Simulation summary

According to HISS, a Si vacancy close to the SiO₂/4H-SiC interface, SiO₂ covering both polar faces of the 4H-SiC (0.7 Å into the 4H-SiC from interface 1, the Si face, (0001), of 4H-SiC against SiO2, at a site bonded to 3 C + 1 O) (remark: one site in one model; a metastable level in HSE06; the defect moves or rebonds away from this site; includes a wider rearrangement of the stack; not converged with the cell's size; the same calculation in HSE06 missed its lab check) has a thermodynamic charge-state transition energy (+1/-2) measured from the valence band top of 4H-SiC of 2.60 eV.